compound & space group & system & functional & calculated band gap [eV] \\
\hline
O3PdTe & P21/m, monoclinic & (001)-plane biaxial strain: +1%, cell clamped out of plane & GW (G0W0@r2SCAN) & 1.9 \\